At the DD-PBE0 on HSE06 geometries level, Ga-site Ca in gallium mononitride (charge +1, spin 1, about Cs symmetry, nucleus: Ga with 4 N at 1.93 to 1.95 Å, 4.68 Å from the atom with the most spin, mean of 2 alike) (remark: the isotropic part lacks core polarization) shows an A_iso(⁶⁹Ga) of -5.94 MHz and a dipolar hyperfine coupling T(⁶⁹Ga) (A∥ = A_iso + 2T) of 1.62 MHz.